First-principles data

In the lab, NiAl (Pm-3m) shows a bulk modulus of 166 GPa. β-nickel monoaluminide was studied in DFT (PBEsol), where its bulk modulus equals 174 GPa.
When KF (Fm-3m) is measured, the bulk modulus is 30.5 GPa (rocksalt, 293 K). KF (space group Fm-3m) was studied in DFT (PBEsol), where its bulk modulus equals 34 GPa.
Within PET-OMAD-S (machine-learned potential), CsCaH3 (space group Pm-3m) is found to have a bulk modulus of 24 GPa.
Within DFT (PBEsol), HfRuNiSi2 (space group I-4m2) is found to have a bulk modulus of 204 GPa.
Experiment gives GeTe (R3m) at ambient pressure a bulk modulus of 49.9 GPa. Within DFT (PBEsol), α-germanium telluride (at 4 GPa) is found to have a bulk modulus of 66 GPa.
Within DFT (PBEsol), YAuO2 (space group P63/mmc) (on the lattice of YAgO2) is found to have a bulk modulus of 124 GPa.
Within DFT (PBEsol), Pt5InP (space group P4/mmm) is found to have a bulk modulus of 235 GPa.
Within DFT (PBEsol), Na3VSe4 (space group I-43m) is found to have a bulk modulus of 24 GPa.
RuCu2Al (space group P-3m1) was studied in PET-MAD-S 1.6 (machine-learned potential), where its bulk modulus equals 156 GPa.
Within PET-OMat-S (machine-learned potential), Ti3NbN4 (space group Pm-3m) is found to have a bulk modulus of 270 GPa.
When Pt (Fm-3m) at ambient pressure is measured, the bulk modulus is 278.3 GPa (298 K, isothermal). Within PET-OMAD-S (machine-learned potential), face-centered cubic platinum (at 10 GPa) is found to have a bulk modulus of 316 GPa.
In the lab, LiCl (Fm-3m) shows a bulk modulus of 29.8 GPa. Within PET-OMAD-S (machine-learned potential), rocksalt lithium chloride is found to have a bulk modulus of 34 GPa.
Within DFT (PBEsol), NbRu2Al (space group Fm-3m) (at 3 GPa) is found to have a bulk modulus of 264 GPa.
Pt3In (space group Pm-3m) (lattice fixed to that of Ag3In) was studied in DFT (PBE), where its bulk modulus equals 84 GPa.
Within DFT (PBEsol), ZrNbN (space group P3m1) is found to have a bulk modulus of 212 GPa.
Within DFT (PBEsol), HgZn2S3 (space group P3m1) is found to have a bulk modulus of 70 GPa.